the gas-phase dissociative electron attachment e⁻ + SbCl2(OtBu) → SbCl2 + OtBu⁻; B2GP-PLYP-D3(BJ)//ωB97X-D3(BJ) (remark: not checked against measurements); thermodynamic energy threshold E_thr at 0 K 1.39 eV
gas-phase dissociative ionization e⁻ + Ti(OMe)4(OMe2) → Ti(OMe)4⁺ + Me2O + 2 e⁻; PBE0-D3(BJ)//ωB97X-D3(BJ) (remark: not checked against measurements); thermodynamic energy threshold E_thr at 0 K 8.98 eV